Computed values

According to DFT-PBEsol, AgPbSeF (P4/nmm) (-1.5% biaxial strain in the (001) plane) (remark: without LO-TO splitting) has an ω_max(Γ) of 252 cm-1.